DFT results

| Compound | Space group | Case | observed | Functional | Result |
|---|---|---|---|---|---|
| Gd2S3-type Sc$_{2}$O$_{3}$ | Pnma | without spin polarization | Sc2O3 (Ia-3): density 3.86 g/cm³ (calculated theoretical (pore-free) density), cohesive energy 7.07 eV per atom (heats of formation) | r²SCAN | mass per unit volume 4.43 g/cm3; energy of cohesion 7.01 eV atom⁻¹ |
| Li2ZnNb4O12 | P1 | - | - | r²SCAN | mass per unit volume 4.97 g/cm3; energy relative to competing phases 29 meV per atom; energy of cohesion 6.09 eV atom⁻¹ |
| CuCdAlTe$_{3}$ | Cc | - | - | r²SCAN | mass per unit volume 5.44 g/cm3; energy relative to competing phases 14 meV per atom; energy of cohesion 3.02 eV atom⁻¹ |
| Sb$_{4}$As$_{3}$ | R$\bar{3}$m | - | - | r2SCAN+rVV10 | mass per unit volume 6.33 g/cm3; energy relative to competing phases 18 meV per atom; energy of cohesion 2.90 eV atom⁻¹; N(E$_{F}$) 0.11 per eV per atom |